First-principles data

Compound; Symmetry; Functional; Barium 5p occupation number per atom; Ba 5p-band center vs. E_F (occupied states) [eV]; Gold 5d occupation number per atom; Au 5d-band center vs. E_F (occupied states) [eV]; Indium 5s occupation number per atom; In 5s-band center vs. E_F (occupied states) [eV]
Ba₂Au₄In₃Bi; P4̄m2, #115; r2SCAN meta-GGA; 6.0; -14.03; 9.7; -4.70; 1.5; -5.41